Calculated properties

Al2 In3 N3 P2 (Cm) | PET-OMat-S (machine-learned potential) | Debye temperature derived from elastic moduli 414.0 K
Sb4TeSe3Cl4 (P3m1) | rVV10 | formation energy from the elements -0.6 eV per atom
Ag2GeS2Te (Imm2) | DFT-LDA (remark: doubtful: the gap is so narrow that the bands may be crossed or inverted) | calculated smallest valence-to-conduction band gap at the same k-point 0.025 eV
CaLaPTe (R3m) | SG4 | elastic stiffness c13 38.32 GPa | elastic stiffness c33 82.36 GPa | elastic stiffness c44 41.10 GPa | ν_H 0.252 | longitudinal acoustic velocity (polycrystalline average) 4.501 km s⁻¹ | transverse elastic wave velocity in the polycrystal 2.593 km s⁻¹